Simulation summary

HfSi(210) surface reaction HfF3* → HfF2* + F* (Si-terminated slab, cell edges b < c < a) / RPBE//rev-vdW-DF2 (remark: this method puts whole depositions too far uphill) / reaction energy with each species adsorbed separately 0.82 eV
reaction Al(CH3CH(CH2)CH3)* + H* → Al* + CH3CH(CH3)CH3* on Al/Cu-terminated η2-CuAl(001) (axes b < c < a) / rev-vdW-DF2 (remark: this method puts whole depositions too far uphill) / reaction energy with each species adsorbed separately -0.23 eV
LiF(100) surface, ligand transfer F* + SiCl(CH3)3 → Cl* + SiF(CH3)3, which hands Cl to a top Li atom (originally bonded to 5 F), 1.18 nm² cell / ωB97M-V//r²SCAN+rVV10 (remark: not checked against measurements; the product has a lower form) / energy change of reaction, separated reactants to products after desorption 1.53 eV / E_des(product) 1.10 eV
the reaction CH3CH2CH2* → CH3CH2CH* + H* on Si-terminated Mo5Si3(110) / optB88-vdW//rev-vdW-DF2 (remark: not checked against measurements) / reaction energy with each species adsorbed separately -0.09 eV
*Ni(CO)2 → *Ni(CO) + *CO on the Al-terminated (100) facet of NiAl / RPBE//rev-vdW-DF2 (remark: this method puts whole depositions too far uphill) / reaction energy with each species adsorbed separately 0.09 eV
the reaction Pt(CH3)(CO)2* → Pt(CO)2* + CH3* on Pt(111) / RPBE//rev-vdW-DF2 (remark: this method puts whole depositions too far uphill; a ligand is bound by another atom than usual) / reaction energy with each species adsorbed separately -0.39 eV
reaction Al(hfac)I2* → AlI2* + hfac* on Al/Cu-terminated θ-CuAl2(101), hfac: hexafluoroacetylacetonate / optB88-vdW//rev-vdW-DF2 (remark: this method puts whole depositions too far uphill; the surface itself rearranges) / reaction energy with each species adsorbed separately 0.31 eV
otherwise unpassivated GaP(110) surface, reaction In(CH3)2* → InCH3* + CH3* (decomposition of an adsorbed fragment; the group's CH3 moves to a surface Ga atom that is three or more bonds from its site, and its In atom bonds to a surface Ga atom that is three or more bonds from its site) at two bonded surface atoms (Ga-CH3 and P-In(CH3)2), 1.25 nm² cell / r²SCAN+rVV10 (remark: not checked against measurements) / energy of reaction 0.21 eV / ΔE to the best-site product found -0.68 eV